First-principles data

CuGe2AsTe (P2_1/c) | r2SCAN+rVV10 | spectral bandwidth of optical hyperbolicity 0.93 eV | chroma √(a*² + b*²) 4 | CIELAB lightness 66 | a* -3 | CIELAB b* -2 | minimum plasma energy over polarizations 0.23 eV
AuCs2 (I4/mmm) | r2SCAN | spectral bandwidth of optical hyperbolicity 0.00 eV | chroma √(a*² + b*²) 35 | CIELAB lightness 26 | a* 32 | CIELAB b* -14 | minimum plasma energy over polarizations 1.78 eV
Pd2Cu5Be5 (P-3m1) | r2SCAN | spectral bandwidth of optical hyperbolicity 0.00 eV | chroma √(a*² + b*²) 16 | CIELAB lightness 91 | a* 3 | CIELAB b* 16 | minimum plasma energy over polarizations 7.85 eV
Ta3Se2 (I4/mmm) | r2SCAN+rVV10 | spectral bandwidth of optical hyperbolicity 0.44 eV | chroma √(a*² + b*²) 10 | CIELAB lightness 76 | a* 0.00 | CIELAB b* 10 | minimum plasma energy over polarizations 1.46 eV
Th3Ni4In13 (Pm-3n) | r2SCAN | spectral bandwidth of optical hyperbolicity 0.00 eV | chroma √(a*² + b*²) 3 | CIELAB lightness 81 | a* 2 | CIELAB b* 1 | minimum plasma energy over polarizations 2.26 eV
Mg4BaLi2 (I4/mmm) | r2SCAN | spectral bandwidth of optical hyperbolicity 0.00 eV | chroma √(a*² + b*²) 3 | CIELAB lightness 88 | a* -3 | CIELAB b* -2 | minimum plasma energy over polarizations 3.89 eV
Sc2TeS (P6_3/mmc) | r2SCAN | spectral bandwidth of optical hyperbolicity 0.00 eV | chroma √(a*² + b*²) 17 | CIELAB lightness 72 | a* -1 | CIELAB b* 17 | minimum plasma energy over polarizations 1.50 eV
CaAg4Au (F-43m) | r2SCAN | spectral bandwidth of optical hyperbolicity 0.00 eV | chroma √(a*² + b*²) 9 | CIELAB lightness 86 | a* 1 | CIELAB b* 9 | minimum plasma energy over polarizations 5.47 eV
Hf16N15 (Im-3m) | r2SCAN | spectral bandwidth of optical hyperbolicity 0.00 eV | chroma √(a*² + b*²) 6 | CIELAB lightness 89 | a* -1 | CIELAB b* 6 | minimum plasma energy over polarizations 4.84 eV
Y3GeSi5 (P-62m) | r2SCAN | spectral bandwidth of optical hyperbolicity 0.00 eV | chroma √(a*² + b*²) 4 | CIELAB lightness 87 | a* 0.00 | CIELAB b* 4 | minimum plasma energy over polarizations 4.98 eV
Na8CaPd (Cmcm) | r2SCAN | spectral bandwidth of optical hyperbolicity 0.00 eV | chroma √(a*² + b*²) 7 | CIELAB lightness 94 | a* -1 | CIELAB b* 7 | minimum plasma energy over polarizations 4.14 eV
Al3Cu9Ge (P6_3/m) | r2SCAN | spectral bandwidth of optical hyperbolicity 0.00 eV | chroma √(a*² + b*²) 4 | CIELAB lightness 78 | a* 4 | CIELAB b* 0.0 | minimum plasma energy over polarizations 5.58 eV
Ga3Ni2Ca3 (Cmcm) | r2SCAN | spectral bandwidth of optical hyperbolicity 0.00 eV | chroma √(a*² + b*²) 5 | CIELAB lightness 81 | a* -1 | CIELAB b* 5 | minimum plasma energy over polarizations 1.54 eV
PtMnGe (F-43m) | r2SCAN | spectral bandwidth of optical hyperbolicity 0.00 eV | chroma √(a*² + b*²) 16 | CIELAB lightness 63 | a* 3 | CIELAB b* -15 | minimum plasma energy over polarizations 5.99 eV
MoBe2C2 (P-3m1) | r2SCAN | spectral bandwidth of optical hyperbolicity 0.00 eV | chroma √(a*² + b*²) 12 | CIELAB lightness 74 | a* 2 | CIELAB b* 12 | minimum plasma energy over polarizations 2.72 eV
NbSe2 (P63/mmc) | r2SCAN | spectral bandwidth of optical hyperbolicity 0.00 eV | chroma √(a*² + b*²) 10 | CIELAB lightness 66 | a* -3 | CIELAB b* -10 | minimum plasma energy over polarizations 2.61 eV